DFT results

r2SCAN+rVV10 gives monoclinic (P21/c) HfO2 with Ti on 6.25% of the cation sites (clamped to the polar phase's (001) plane at -2% biaxial strain, in its own lowest orientation, one quasi-random Hf30Ti2O64 cell) a mean BEC of Ti of 5.13 e, a mean BEC of Hf of 5.18 e and a mean BEC of O of -2.59 e.
r2SCAN+rVV10 gives tetragonal (P42/nmc) ZrO2 with Ti on 6.25% of the cation sites (clamped to the polar phase's (111) plane at +3% biaxial strain, in its own lowest orientation, one quasi-random Zr30Ti2O64 cell) (remark: the tetragonal cell is distorted, and is tetragonal only on average) a mean BEC of Ti of 5.21 e, a mean BEC of Zr of 5.38 e and a mean BEC of O of -2.69 e.